amorphous In-Ga-Zn-O (In:Ga:Zn = 2:1:3), Zn atom (bonded to 4 O; to 5 O without the defect; 3.41 Å from the defect) at interstitial H (charge -1; as H on metal; nearest metals Zn at 1.5 Å, Zn at 1.8 Å, Zn at 1.9 Å, Zn at 2.9 Å and Zn at 3.4 Å) by DFT (r2SCAN) (remark: such values missed their lab check; a learned potential made the glass; usually not the lowest form at this charge; includes a lasting rearrangement of the glass; the sign means little, as η is near 1) -> ⁶⁷Zn quadrupolar coupling constant C_Q 30.2 MHz, EFG tensor asymmetry 1
clean InP(110), reaction Sb2(g) → Sb2* (adsorption of a growth species), 1.47 nm² cell by RPBE//r2SCAN+rVV10 (remark: not checked against measurements) -> reaction energy for adsorption (negative if exothermic) -0.92 eV